Computed values

r²SCAN run on hexagonal IrOs3B4 [P-6m2] finished: volume = 10.4 Å3/atom
r²SCAN run on ScIn5O4 [R-3m] finished: E_f = -1.69 eV atom⁻¹
r²SCAN+U run on 2H-barium manganite [P6_3/mmc] finished: calculated band gap = 2.75 eV
r²SCAN run on tetragonal Ta4Ba3O12 [P4/mmm] finished: volume = 13.9 Å3/atom
r²SCAN run on tetragonal Y2Sr2CP2 [P4/mmm] finished: calculated band gap = 0.00 eV
r²SCAN+U+rVV10 run on monoclinic TiBiSiO5 [C2/c] finished: density = 6.28 g/cm3, signed distance to the hull of all other phases (positive above) = 109 meV atom⁻¹
PBEsol+DMFT at 600 K with a fixed double counting, paramagnetic run on monoclinic NiFe6Y4Si9 [C2], double counting: fixed, bands: pbesol, kelvin: 600 finished: DMFT bandgap Eg in the PM phase = 0.0 eV, m*/m_DFT from DMFT = 1.63, Sommerfeld constant per formula unit calculated within DMFT = 80.9 mJ/(mol K²), max. long-lived local moment mz (DMFT, PM phase) = 0.88 Bohr magnetons, largest equal-time local moment ⟨m_z²⟩^(1/2) from dynamical mean-field theory (DMFT) = 1.90 Bohr magnetons
r²SCAN+U run on Sr6LaCuAl4Os4O24 [P1] finished: volume = 11.4 Å3/atom
r²SCANh run on orthorhombic BeMgS2 [Pna2_1] finished: E_f = -1.42 eV atom⁻¹
r²SCAN run on hexagonal TcBaO3 finished: maximum altermagnetic splitting ΔE_max = 0.14 eV, mean altermagnetic spin-splitting energy ⟨ΔE⟩ = 0.017 eV, altermagnetic (AM) stabilisation energy ΔE = min(E_non-AM) − min(EAM) = 51.4 meV per magnetic atom
r²SCAN run on orthorhombic GaCu2Ba3 [Cmcm] (remark: the magnetic order is undecided) finished: total magnetic moment per atom = 0.03 Bohr magnetons per atom
PBEsol+DMFT at 600 K with a fixed double counting, paramagnetic run on ScZrMn3Co [P63mc] finished: DMFT bandgap Eg in the PM phase = 0.0 eV, m*/m_DFT from DMFT = 2.92, Sommerfeld constant per formula unit calculated within DMFT = 56.5 mJ/(mol K²), instantaneous local moment (DFT+DMFT) = 2.67 Bohr magnetons, DMFT persistent local moment = 1.80 Bohr magnetons